First-principles data

freestanding HfO₂ membrane with (211) faces and 5 cation layers, derived from the antipolar orthorhombic Pbca polymorph, indexed with a = 10.0 Å, b = 5.2 Å, c = 5.0 Å, 4 × (O → 2 F) per 89 Å² surface cell on each side
functional: r2SCAN on r2SCAN+rVV10 geometries
remark: not checked against measurements
surface energy (mean of both faces, relative to the crystal and free HF and H2O at 0 K): -0.19 J/m²
energy relative to the bulk monoclinic (P21/c) phase and free HF and H2O at 0 K: -8.9 meV per cation
energy of the crystal that it was cut from relative to the bulk monoclinic (P21/c) phase: 44.1 meV per cation
energy change from the bare film (per O replaced by 2 F, taking up HF and giving off H2O, negative if favorable): -2.187 eV
magnitude of the difference between its faces' vacuum levels: 0.00 eV

free-standing θ-Al₂O₃(-201) slab (C2/m) with 4 cation layers, orientation given in the axes of a 11.8 × 2.9 × 5.6 Å cell, both faces clean
functional: LDA on r2SCAN+rVV10 geometries
remark: not checked against measurements
surface energy (mean of both faces): 1.49 J/m²